First-principles data

Q: What does r2SCAN give for a neutral Pd-on-Cu antisite (site 3 of 3) in PdCu6 in R-3m (28-atom cell) (remark: doubtful: the result may have an error that comes from the set-up or the analysis)?
A: The average outward displacement of the defect's nearest neighbors is 0.029 Å.

Task: estimate the HSE06 result for Gd substituting for Y in A-type Y2O3 in P-3m1 (1 in 18) (remark: doubtful: it includes the strain energy of another functional's geometry).
Answer: substitution energy 0.4 eV

Task: estimate the MGGAC result for full-Heusler Ba2AuSb.
Answer: computed band gap 1.0 eV

Task: estimate the HISS result for the (001) surface of KLiCu2Cl4 in I222 (4.0 Å film).
Answer: computed minimum direct band gap 5.027 eV

Task: estimate the PBEsol result for MoSnSe4 in Pmmn.
Answer: DOS within ~0.4 eV of EF 0.461 states/eV per atom

Q: What does PBEsol give for HfRhNi4 in F-43m?
A: The length of lattice vector a is 6.648 Å.

Q: What does PET-OMAD-S (machine-learned potential) give for MgRh2 in P6_3/mmc?
A: The Voigt–Reuss–Hill shear modulus is 53.15 GPa, the Young's modulus (Voigt–Reuss–Hill average) is 144.5 GPa, the single-crystal elastic constant C11 is 280.4 GPa, the single-crystal elastic constant C12 is 133.9 GPa, the single-crystal elastic constant C13 is 108.6 GPa and the single-crystal elastic constant C33 is 282.2 GPa.

Q: What does PBEsol give for Sr2HfZrO6 in I4/m?
A: The volume per atom is 14 Å³/atom.

Q: What does BLYP give for the (001) surface of BaY3Ru in Pmma (13.3 Å film) (remark: doubtful: it includes the strain energy of another functional's geometry)?
A: The surface formation energy is 0.5 J m-2.

Task: estimate the PBEsol result for neutral Te on the Ti site (Te(Ti)) in a sheet of TiGeTe4 (36-atom cell, from the pure elements).
Answer: formation energy E_f 3.3 eV

Task: estimate the LDA result for K2NbCl2Br4 in C2/m.
Answer: computed band gap 0.0 eV

Task: estimate the r2SCAN result for MgHf2In3(100) in Cmmm (4.2 Å film).
Answer: work function 3.9 eV